Crystal; Space group; Functional; Remark; κ_ph anisotropy (most conductive over least conductive direction) at room temperature in r2SCAN; Smallest principal value of the lattice thermal conductivity tensor at room temperature calculated with the r²SCAN functional [W m⁻¹ K⁻¹]; r2SCAN BTE lattice thermal conductivity at room temperature, averaged over x, y and z [W m⁻¹ K⁻¹]
Ir1 La6 O12; R-3; Boltzmann equation in r2SCAN; without scattering by spins; 1.3; 3.71; 4.03
Bi6 Ir1 O12; R-3; Boltzmann equation in r2SCAN; without scattering by spins; 1.4; 1.59; 1.81